Simulation summary

When Mg2Cr5C3 (space group P21/m) is calculated with r2SCAN, the average volume per atom is 11.7 Å^3/atom.
We ran r2SCAN+rVV10 on PbZr3O2 (space group P-4m2, #115) and found that its average volume per atom is 16.9 Å^3/atom.
When ZnSb2 (space group P-3m1, #164) is calculated with r2SCAN+D4, the average volume per atom is 30.1 Å^3/atom.
We ran r2SCAN+rVV10 on InGa3As4 (space group P-43m) and found that its average volume per atom is 23.9 Å^3/atom.
When Cu2CdSiTeSe3 (space group Cm, #8) is calculated with r2SCAN, the average volume per atom is 23.7 Å^3/atom.
When K2Sr6CrTi4Os3O24 (space group R-3m, #166) is calculated with r2SCAN+U, the average volume per atom is 12.0 Å^3/atom.
When Nb2O3 (space group Pbcn, #60) is calculated with r2SCAN, the average volume per atom is 11.0 Å^3/atom.
When chalcopyrite ZnGeSb2 (space group I-42d) is calculated with r2SCAN, the average volume per atom is 28.5 Å^3/atom.
When Sc2CO (space group P6_3mc, #186) is calculated with r2SCAN, the average volume per atom is 13.5 Å^3/atom.
We ran r2SCAN+rVV10 on K3CaY3Te7 (space group R3m) and found that its average volume per atom is 34.8 Å^3/atom.
We ran r2SCAN on CrRuAl3 (space group P4/nmm, #129) and found that its average volume per atom is 13.8 Å^3/atom.
We ran r2SCAN on KVTe2 (space group Cmcm, #63) and found that its average volume per atom is 29.7 Å^3/atom.